Task: estimate the PET-OMat-S (machine-learned potential) result for ScGa2AlN4 [P-42m].
Answer: elastic constant C44 100.9 GPa

Q: What does MACE-MPA-0 (machine-learned potential) give for Mg2SnGeO6 [R3]?
A: The elastic constant C44 is 69.01 GPa, the Poisson's ratio (Voigt–Reuss–Hill average) is 0.272, the polycrystalline longitudinal elastic wave velocity v_l is 7.093 km/s, the shear sound speed (polycrystalline) is 3.968 km/s and the Debye temperature from elastic constants is 593.0 K.